HSE06 ΔSCF on r2SCAN+rVV10 geometries run on β-Si3N4(0001) with 6.0 OH and 6.0 NH per nm², F atom (bonded to W; one of 5 alike) of intact adsorbed WF6, coverage 0.67 per nm² (remark: its lab check passed, but had no case like this; the surface is metastable, as it has a lower form; a bond of the surface opens; less sure, as electrons probably drifted into a level that the hole pulls down) finished: EB(F 1s) (adsorbate-free surface E_vac = 0, calibrated to one experimental line) = 690.80 eV